HSE gives Hf on Y's site next to interstitial H in cubic Y2O3 (Ia-3) (charge +1, spin 1/2, on the Y site with 6 O at a mean 2.28 Å, about C1 symmetry, nucleus: O with 4 Y at 2.26 to 2.33 Å and 1 H at 2.48 Å, 2.48 Å from the atom with the most spin) (remark: this charge is never the stable one) a p contribution to the site's PAW-sphere spin magnetisation of 0.049 electrons.
optB88-vdW on rev-vdW-DF2 geometries gives an ordered monolayer of the carboxylic acid C7HF5O2 (R-COOH → RCOO* + H*, R = pentafluorophenyl, H* on a surface anion) on pristine m-WO3(001) (1.84 × 10¹⁴ molecules/cm², 1 per cell) (remark: not checked against measurements; protons moved, so the layer isn't quite the equation's product) an average reaction energy per adsorbate (uncoated surface and gas as reference, negative = favourable) of -1.69 eV.
r²SCAN gives a Ga atom (bonded to 4 O; 3.99 Å from the defect) at interstitial H (charge -1; as H on metal; nearest metals Zn at 1.7 Å, Ga at 1.9 Å, Ga at 2.8 Å, In at 2.8 Å and Zn at 2.9 Å) in a-In–Ga–Zn–O with cation ratio In:Ga:Zn = 1:3:6 (remark: not checked against measurements; a learned potential made the glass; usually not the lowest form at this charge; without the cell's charged background, about 0.2 eV higher per unit of positive charge; with the core hole its sign may differ) an initial-state Ga 1s core-level shift (CLS) from the mean Ga binding energy in the defect-free film of -0.01 eV and a Ga 1s binding energy shift in the initial-state approximation, relative to the same atom without the defect of 0.05 eV.
r²SCAN predicts that Br(i) migration in rhombohedral perovskite LaAlO3 (path: the lowest for long-range travel, charge +1) (remark: rough, as the host's stress is far from linear; a rival form or path lies close; an unconfirmed saddle; depends on the cell's size; not checked against measurements) has a lowest principal component of the activation elastic dipole tensor, transition state minus the orientation average of the ground state (positive if the crystal expands) of -10.6 eV, a second-largest eigenvalue of the migration dipole tensor P_sad − ⟨Pgs⟩, ground state averaged over its orientations, positive sign for dilation of -5.0 eV and a largest eigenvalue of ΔPij = Pij(saddle) − ⟨Pij(ground state)⟩ averaged over orientations (positive for lattice expansion) of 15.6 eV.
r²SCAN gives vacancy-mediated Zn diffusion in ZrB2 (P6/mmm) (Zr-site substitutional–vacancy pair, vacancy also on the Zr site) a Bader charge on Zn at the saddle point of 0.48 e, a magnetic moment of Zn at the transition state of 0 μ_B, a transition-state relaxation volume of -0.2 Å3, a shortest Zn-B interatomic distance at the saddle point of 2.26 Å and a shortest Zn-Zr interatomic distance at the saddle point of 2.70 Å.
HSE06 on r²SCAN geometries gives a Ga atom (bonded to 4 O; 3.88 Å from the defect) at interstitial H (charge -1; as a hydroxyl; nearest metals Zn at 2.3 Å, Zn at 2.5 Å, Zn at 2.8 Å, Zn at 3.0 Å and Zn at 3.4 Å) in amorphous ternary oxide containing gallium and zinc in a mole ratio of 1 to 5 (remark: such values missed their lab check; a learned potential made the glass; metals trap two of the electrons, and in HSE06 such forms are almost never as stable as charge +1; includes a lasting rearrangement of the glass) a gallium-71 quadrupolar coupling C_Q of -6.6 MHz.
r²SCAN on HSE06 geometries gives Be on Si's site next to Sc on Si's site in 4H-SiC (P63mc) (4H polytype, charge 0, spin 1/2, on the quasi-cubic site of Si and the quasi-cubic site of Si, about C1 symmetry, nucleus: C with 1 C at 1.50 Å, 1 Be at 1.89 Å, 2 Si at 1.95 Å and 1 Sc at 2.40 Å, 1.5 Å from the atom with the most spin) (remark: in a test radical the isotropic part was over 25% off the all-electron value) an isotropic ¹³C hyperfine coupling constant of 36.9 MHz and a dipolar part of the ¹³C hyperfine interaction, (A∥ − A_iso)/2 of 22.6 MHz.
r²SCAN predicts that an In atom (bonded to 5 O; to 6 O without the defect; 2.18 Å from the defect) at an O vacancy (charge 0; the missing O was bonded to 3 In and 1 Zn; nearest metals In at 2.2 Å, In at 2.3 Å, Zn at 2.4 Å, Zn at 3.2 Å and Zn at 3.2 Å) in a-In–Ga–Zn–O with cation ratio In:Ga:Zn = 2:1:3 (remark: not checked against measurements; a learned potential made the glass; it may ionize in a larger cell; includes a lasting rearrangement of the glass; with the core hole its sign may differ) has an initial-state In 1s core-level shift (CLS) from the mean In binding energy in the defect-free film of 0.20 eV and an In 1s binding energy shift in the initial-state approximation, relative to the same atom without the defect of 0.42 eV.
r²SCAN on HSE06 geometries gives the Mg–W complex (Mg(Hf)–W(Hf)) in monoclinic HfO2 (P21/c) (charge -2, spin 1, about C1 symmetry, nucleus: W with 7 O at 1.96 to 2.22 Å, part of the defect and with the most spin) a site spin magnetisation (Voronoi-cell integration) of 1.454 electrons.
HSE gives O vacancy with 2 added H atoms near the amorphous HfO2/amorphous Al2O3 interface (0.1 Å into the a-Al2O3 from interface 1) (remark: one site in one model; this method missed its lab check) an isotropic Hf-177 hyperfine coupling constant of the atom with the largest spin density, charge state +1 of 108.7 MHz.
GGA-PBEsol predicts that the band of the skeletal bend at CH bonded to two C and Hf (mixed with the antisymmetric Hf-C stretch of CH bonded to two C and Hf; skeletal bend at C bonded to three C and Hf; the 3rd highest in wavenumber of 3 such; one mode per cell) at the reacting site after the step Si-H* + Hf(MeCp)2Me(OMe) → Si-Hf(MeCp)2(OMe)* + CH4 on Si(100)-(2×1), with one H on each dimer atom (1.2 nm² cell) (remark: the product may have lower forms) has a ν̃_harm of 360 cm⁻¹.
r²SCAN predicts that Nb migration by the interstitial mechanism in TiSi2 (Cmcm) (axes a < c < b) (remark: not checked against measurements) has a migration barrier within the (010) plane of 1.86 eV, a barrier to long-range 3D migration of 3.27 eV, a highest saddle-point energy along the Nb diffusion path relative to bulk Nb of 6.25 eV, a relative energy of the true interstitial configuration, referenced to the most stable configuration with the atom on a host site of 0.86 eV and an activation energy for migration as a true interstitial, with no stop on a host atom's site of 2.47 eV.
HSE gives Au on Ge's site in cristobalite-like GeSe2 (I-42d) a ZPL for capture of a valence-band hole (initial charge state -2) of 1.74 eV, a relaxation energy for hole capture in charge state -2 of 0.27 eV, a mean phonon energy ħω for hole capture at q = -2 of 24 meV, a lower-bound estimate of the Huang–Rhys parameter S for hole trapping in charge state -2 of 11.2, a ΔEb (classical, nonradiative hole capture, q = -2) of 2.02 eV and an Eem (radiative h⁺ capture, initial charge -2) of 1.48 eV.
r²SCAN with semicore states predicts that a Zn atom (bonded to 4 O at 1.93 to 2.13 Å) in amorphous ternary oxide containing indium and zinc in a mole ratio of 1 to 2 (sample 6, generated by quenching, no defect introduced) (remark: such values missed their lab check; a learned potential made the glass) has a ⁶⁷Zn quadrupolar coupling constant C_Q of 19.8 MHz.
DD-PBE0 on HSE06 geometries predicts that O on As's site next to Te on As's site in zinc-blende GaAs (F-43m) (charge +1, spin 1/2, about C1 symmetry, nucleus: Ga with 3 As at 2.46 Å, with the most spin) (remark: this charge is never the stable one; the isotropic part lacks core polarization) has an isotropic hyperfine parameter a(⁶⁹Ga) of 1370 MHz and a dipolar hyperfine coupling T(⁶⁹Ga) (A∥ = A_iso + 2T) of 65.2 MHz.
HSE predicts that the Hf–Si complex (Hf(Ge)–Si(Ge)) in alpha-quartz GeO2 (P3121) (charge +1, spin 1/2, about C1 symmetry, nucleus: O with 1 Si at 1.61 Å and 1 Ge at 1.76 Å, 2.57 Å from the atom with the most spin) (remark: HSE06, which gave the structure, may spread the hole too far) has a p contribution to the site's PAW-sphere spin magnetisation of 0.030 electrons.